| Crystal | Space group | Theory | Remark | Largest atomic magnetic moment [μ_B] | net magnetization [T] | Absolute value of the spin polarization at EF [%] | Energy of the lowest non-ferromagnetic order relative to the ferromagnetic state [meV per magnetic atom] |
|---|---|---|---|---|---|---|---|
| hexagonal Sr3TcN3 | P63/m | GGA-PBEsol | the magnetic order is undecided | 0.32 | 0.09 | 41 | 0.0 |